Relaxed structures from a DFT study of these cases:
- solid Fe(C8H18N3)2(tmeda) (C8H18N3 has SMILES CC(C)(C)N=N[N-]C(C)(C)C); molecular crystal
- gaseous Fe(C8H18N3)2(tmeda) (C8H18N3 has SMILES CC(C)(C)N=N[N-]C(C)(C)C)

They can include metastable forms, forms that only their symmetry keeps from distorting, and reference structures, such as a clean host or a free molecule. Many lattices were held, and may come from another functional.

The crystal (FeC22H52N8, net moment 8 μB), relaxed in rev-vdW-DF2 with the lattice free:
{"group": "C2/c", "cell": {"a": 9.414, "b": 16.579, "c": 18.098, "beta": 99.5}, "sites": [["C", "8f", 0.002, 0.0554, 0.6139], ["C", "8f", 0.0718, 0.1156, 0.7362], ["C", "8f", 0.0795, 0.4549, 0.635], ["C", "8f", 0.0885, 0.2863, 0.1356], ["C", "8f", 0.1211, 0.3159, 0.5886], ["C", "8f", 0.1456, 0.1991, 0.1395], ["C", "8f", 0.1726, 0.1725, 0.0616], ["C", "8f", 0.1819, 0.4022, 0.5988], ["C", "8f", 0.1951, 0.4361, 0.5211], ["C", "8f", 0.215, 0.3058, 0.8041], ["C", "8f", 0.2392, 0.0354, 0.6814], ["Fe", "4e", 0, 0.0673, 0.25], ["H", "8f", 0.0116, 0.001, 0.5803], ["H", "8f", 0.0151, 0.2901, 0.4027], ["H", "8f", 0.0154, 0.3165, 0.5517], ["H", "8f", 0.0279, 0.4554, 0.9], ["H", "8f", 0.0416, 0.1085, 0.586], ["H", "8f", 0.0684, 0.4316, 0.6908], ["H", "8f", 0.072, 0.3066, 0.1917], ["H", "8f", 0.074, 0.1796, 0.02], ["H", "8f", 0.084, 0.1719, 0.7047], ["H", "8f", 0.0904, 0.433, 0.4834], ["H", "8f", 0.1066, 0.2901, 0.6428], ["H", "8f", 0.1123, 0.0639, 0.8827], ["H", "8f", 0.1184, 0.4823, 0.141], ["H", "8f", 0.1328, 0.2657, 0.821], ["H", "8f", 0.161, 0.1146, 0.784], ["H", "8f", 0.1657, 0.3275, 0.115], ["H", "8f", 0.1718, 0.3676, 0.8003], ["H", "8f", 0.1946, 0.2768, 0.5633], ["H", "8f", 0.1953, 0.4753, 0.2635], ["H", "8f", 0.205, 0.1085, 0.0623], ["H", "8f", 0.2208, 0.4098, 0.3439], ["H", "8f", 0.2258, 0.0994, 0.5037], ["H", "8f", 0.2303, 0.4997, 0.5248], ["H", "8f", 0.2356, 0.2885, 0.7482], ["H", "8f", 0.2406, 0.2915, 0.956], ["H", "8f", 0.2498, 0.4836, 0.855], ["N", "8f", 0.0416, 0.1438, 0.1661], ["N", "8f", 0.0856, 0.1459, 0.376], ["N", "8f", 0.0869, 0.0444, 0.6893], ["N", "8f", 0.1747, 0.0965, 0.3516]]}

A free molecule (22 C, 1 Fe, 52 H and 8 N atoms, net moment 4 μB), relaxed in rev-vdW-DF2:
83
pbc="F F F"
H 2.539 3.067 1.795
H 1.762 3.14 3.405
H 2.443 1.602 2.815
H -0.415 4.031 2.443
H 0.378 4.083 0.839
H -1.166 3.214 1.043
H -0.43 1.862 3.774
H -1.26 1.087 2.393
H 0.229 0.367 3.056
H 1.968 4.129 -3.486
H 1.33 4.125 -1.814
H 0.476 3.224 -3.095
H 3.558 3.255 -0.915
H 4.289 1.787 -1.621
H 4.224 3.295 -2.575
H 3.067 1.982 -4.411
H 1.515 1.164 -4.103
H 3.028 0.491 -3.431
H -4.357 -0.816 -1.41
H -4.513 0.508 -2.603
H -3.18 -0.666 -2.744
H -4.494 2.255 -0.738
H -4.415 0.916 0.447
H -3.199 2.22 0.492
H -2.747 2.421 -2.571
H -1.441 2.378 -1.348
H -1.436 1.213 -2.685
H -3.401 -2.086 4.051
H -3.804 -0.949 2.729
H -2.352 -0.675 3.73
H -3.467 -4.019 2.43
H -3.858 -2.916 1.078
H -2.454 -4.013 0.962
H -1.361 -3.601 3.81
H -0.342 -2.174 3.476
H -0.374 -3.546 2.326
H -1.035 -1.075 -2.795
H 0.28 -2.015 -3.58
H 0.622 -0.407 -2.817
H -0.502 -3.823 -2.111
H -1.644 -2.732 -1.246
H -0.414 -3.623 -0.326
H 2.296 -0.977 2.857
H 3.387 -2.324 2.404
H 1.62 -2.599 2.542
H 4.27 -1.115 0.516
H 3.134 -0.235 -0.588
H 3.277 0.27 1.095
H 1.833 -3.327 -2.061
H 2.325 -1.625 -1.872
H 3.222 -3.167 -0.067
H 1.55 -3.471 0.463
N 1.387 2.038 -0.309
N -2.501 -0.815 0.509
N 0.772 1.351 0.637
N 1.589 1.403 -1.404
N -1.954 -0.023 -0.365
N -1.569 -1.409 1.218
C 1.908 2.516 2.508
C -0.207 3.456 1.526
C -0.276 1.321 2.827
C 1.469 3.515 -2.718
C 3.678 2.678 -1.843
C 2.488 1.425 -3.658
C -3.795 -0.099 -2.028
C -3.814 1.596 -0.175
C -2.088 1.759 -1.987
C -2.978 -1.447 3.258
C -3.037 -3.375 1.646
C -0.985 -2.939 3.014
C 0.557 2.167 1.864
C 2.303 2.267 -2.393
C -2.92 0.796 -1.136
C -2.147 -2.287 2.271
C 0.031 -1.328 -2.746
C -0.613 -3.106 -1.273
C 2.384 -1.878 2.233
C 3.286 -0.605 0.433
C 1.716 -2.425 -1.425
C 2.202 -2.723 -0.016
N 0.309 -1.967 -1.445
N 2.196 -1.515 0.823
Fe 0.051 -0.454 0.199
